First-principles data

[rev-vdW-DF2] Ir(CH3C(O)CHC(CH2)O)* → Ir* + CH3C(O)CHC(CH2)O* on Ir(100) (remark: this method puts whole depositions too far uphill): surface reaction energy ΔE, each adsorbate in its own cell = 0.03 eV
[HSE06 ΔSCF on r2SCAN+rVV10 geometries] monoclinic HfO2(-111) fluorinated to 18.3 F atoms/nm², Si atom (bonded to 4 F) of intact adsorbed SiF4, at a coverage of 0.76/nm² (remark: its lab check passed, but had no case like this; the surface is metastable, as it has a lower form): binding energy Eb of the silicon 2p3/2 level with respect to the vacuum level of the surface without adsorbates (calibrated to one measured line) = 111.72 eV
[ωB97M-V//ωB97X-D3(BJ)] gaseous Ru(CH3O)F4: doublet–quartet energy difference E(doublet) − E(quartet) = 33.9 kJ/mol
[r2SCAN+rVV10] Mg3CdTe4 (P-43m), Cu on Mg's site, an ordered alloy (remark: the spin is unsure): unpaired electron count at charge +1 = 2, unpaired electron count at charge 0 = 1, unpaired electron count at charge -1 = 0.0, Cu local moment for q = +1 (PAW sphere) = 0.36 Bohr magnetons, Cu local moment for q = 0 (PAW sphere) = 0.29 Bohr magnetons